Calculated properties

## Ba3GaB3O9 (R-3)
r2SCAN results
Ba RMS displacement per axis at 0 K: 0.036 Å
Ga RMS displacement per axis at 0 K: 0.037 Å
B RMS displacement per axis at 0 K: 0.052 Å
O RMS displacement per axis at 0 K: 0.058 Å

## In2CaF8 (C2/m)
r2SCAN results
Ca RMS displacement per axis at 0 K: 0.050 Å
In RMS displacement per axis at 0 K: 0.036 Å
F RMS displacement per axis at 0 K: 0.068 Å

## Sc2SrO4 (Cmcm)
r2SCAN results
Sr RMS displacement per axis at 0 K: 0.038 Å
Sc RMS displacement per axis at 0 K: 0.040 Å
O RMS displacement per axis at 0 K: 0.055 Å

## In2MgCa (Fm-3m)
r2SCAN results
Ca RMS displacement per axis at 0 K: 0.058 Å
Mg RMS displacement per axis at 0 K: 0.068 Å
In RMS displacement per axis at 0 K: 0.048 Å

## SnP2O6F2 (P-3)
r2SCAN+rVV10 results
Sn RMS displacement per axis at 0 K: 0.034 Å
P RMS displacement per axis at 0 K: 0.042 Å
O RMS displacement per axis at 0 K: 0.060 Å
F RMS displacement per axis at 0 K: 0.065 Å

## FeMo2B2 (P4/mbm)
r2SCAN results
Mo RMS displacement per axis at 0 K: 0.029 Å
Fe RMS displacement per axis at 0 K: 0.037 Å
B RMS displacement per axis at 0 K: 0.055 Å

## Bi5MgLa3 (P63/mcm)
r2SCAN+rVV10 results
La RMS displacement per axis at 0 K: 0.040 Å
Mg RMS displacement per axis at 0 K: 0.067 Å
Bi RMS displacement per axis at 0 K: 0.037 Å

## RbAgN2O6 (P21/c)
r2SCAN results
Rb RMS displacement per axis at 0 K: 0.054 Å
Ag RMS displacement per axis at 0 K: 0.054 Å
N RMS displacement per axis at 0 K: 0.062 Å
O RMS displacement per axis at 0 K: 0.079 Å